r²SCAN+rVV10 gives a surface Hf atom (bonded to 6 O, and to F of the adsorbate; 3.1 Å below the adsorbate-free surface's top heavy atom) beside intact adsorbed MoF6 on amorphous HfO₂ surface with OH at an areal density of 6.7 nm⁻² (surface concentration Γ = 0.84 nm⁻²) (remark: one small patch, and a learned potential made the glass; partly dissociated, with a bond stretched by over 18%; a bond of the surface opens) a shortest Hf–O bond length of 2.04 Å, a maximum bond distance r_max(Hf–O) of 2.30 Å and a surface–adsorbate Hf–F bond length of 2.09 Å.